Computed values

At the rev-vdW-DF2 level, dissociation of adsorbed Rh(hfac)(CO)2 into adsorbed Rh(hfac)(CO) and adsorbed CO on Rh(111) carrying 15.9 preadsorbed Zn atoms per nm² (1.57 nm² cell, hfac: hexafluoroacetylacetonate) (remark: this method missed its lab check on clean surfaces' barriers; the barrier may be too high, as the path starts above the reactants' lowest state) shows an activation energy (Ea) relative to the adsorbed reactant state of 0.89 eV, an ETS relative to the gas-phase reactant of -0.06 eV and an ETS(covered) − ETS(clean), both relative to the gas phase of 2.92 eV. According to r²SCAN+rVV10//rev-vdW-DF2, the splitting of surface-bound Si2H6 into 2 surface-bound SiH3 fragments on ruthenium(10-15) with a pre-existing silicon coverage of 5.9 atoms per nm² (1.35 nm² surface supercell) (remark: the same calculation in rev-vdW-DF2 missed its lab check on clean surfaces' barriers; an adsorbate has partly split; an adsorbed state may be short-lived; it may split as it lands) has an activation energy (Ea) relative to the adsorbed reactant state of 0.23 eV. At the r²SCAN+rVV10//rev-vdW-DF2 level, the reaction Zr(MeCp)(CH3)* → Zr(MeCp)* + CH3* on Al-terminated D023-ZrAl3(110) (remark: the same calculation in rev-vdW-DF2 missed its lab check) shows an activation energy (Ea) relative to the adsorbed reactant state of 0.63 eV. According to r²SCAN+rVV10//rev-vdW-DF2, the reaction Ir(MeCp)(cod)* → Ir(cyclo[CCH2CH2CHCHCH2CH2CH])(MeCp)* + H* on Ir(211) precovered with 7.7 NH per nm² (1.82 nm² cell, cod: 1,5-cyclooctadiene) (remark: the same calculation in rev-vdW-DF2 missed its lab check on clean surfaces' barriers; DFT didn't follow the whole path) has an activation energy (Ea) relative to the adsorbed reactant state of 0.37 eV. According to r²SCAN+rVV10//rev-vdW-DF2, the decomposition of adsorbed SiFN(CH3)2 to adsorbed SiN(CH3)2 and adsorbed F on silicon-terminated HfSi(210) (indexed with b < c < a) (remark: the same calculation in rev-vdW-DF2 missed its lab check) has an activation energy (Ea) relative to the adsorbed reactant state of 0.73 eV. At the optB88-vdW//rev-vdW-DF2 level, the decomposition of MoO2Cl2* to MoOCl2* + O* over silicon-terminated tetragonal MoSi2(112) with preadsorbed hydrogen (7.3 atoms/nm²) (1.24 nm² surface supercell) (remark: the same calculation in rev-vdW-DF2 missed its lab check on clean surfaces' barriers; the surface itself rearranges; the layer rearranges into a higher form than its reference, and a lower one may exist; an adsorbed state may be short-lived; it may split as it lands) shows an activation energy (Ea) relative to the adsorbed reactant state of 0.67 eV. At the rev-vdW-DF2 level, CH3CH(CH2)NH2* → CH2CH(CH2)NH2* + H* on the Al-terminated NiAl(100) surface (remark: this method missed its lab check) shows an activation energy (Ea) relative to the adsorbed reactant state of 1.40 eV. According to r²SCAN+rVV10//rev-vdW-DF2, the elementary step CH3NCHCCH2* → CH2CCHNCH2* + H* on the Al/Cu-terminated θ-CuAl2(101) surface (remark: the same calculation in rev-vdW-DF2 missed its lab check) has an activation energy (Ea) relative to the adsorbed reactant state of 1.40 eV. According to r²SCAN+rVV10//rev-vdW-DF2, the dissociation of adsorbed HCOOH into adsorbed COOH and H on Br-precovered Mo(321) (6.3 Br atoms per nm²) (1.11 nm² surface supercell) (remark: the same calculation in rev-vdW-DF2 missed its lab check on clean surfaces' barriers) has an activation energy (Ea) relative to the adsorbed reactant state of 0.46 eV, a reverse activation barrier from the separately adsorbed products of 1.08 eV and an ETS(covered) − ETS(clean), both relative to the gas phase of 1.00 eV. At the optB88-vdW//rev-vdW-DF2 level, Al(C2H5)3I* → Al(C2H5)3* + I*, Al/Cu-terminated η2-CuAl(001), axes b < c < a (remark: the same calculation in rev-vdW-DF2 missed its lab check; only an estimate, as no saddle converged) shows an activation energy (Ea) relative to the adsorbed reactant state of 0.50 eV. According to optB88-vdW//rev-vdW-DF2, the decomposition of surface-bound CH2C(C)CH2 to surface-bound CH2CC and CH2 on aluminum-terminated Ni2Al3(10-11) (remark: the same calculation in rev-vdW-DF2 missed its lab check) has an activation energy (Ea) relative to the adsorbed reactant state of 1.52 eV. According to RPBE//rev-vdW-DF2, the reaction Si3H8* → SiH3SiH2SiH2* + H* on Si-terminated PtSi(011) (axes b < a < c) precovered with 3.8 CH3 per nm² (1.58 nm² surface supercell) (remark: the reactant is unbound in this method, so this means little) has an activation energy (Ea) relative to the adsorbed reactant state of 0.72 eV.